Computed values

Calculations on Rb3NaS2 [P-4m2] with DFT (r2SCAN) yield a mean atomic volume of 35.6 Å^3/atom.
With PET-OMat-S+D3(BJ) (machine-learned potential), we obtain for InGa5Te3Se3 [Cm] (+1% biaxial strain in the (001) plane) a mean atomic volume of 28.4 Å^3/atom.
Calculations on Al$_{2}$TaC$_{2}$ [No. 12] (Immm atomic arrangement) with PET-OMAD-S (machine-learned potential) yield a mean atomic volume of 11.9 Å^3/atom.
With rev-vdW-DF2, we obtain for SiTe [No. 36] (initialized in the P21 phase) a mean atomic volume of 28.2 Å^3/atom.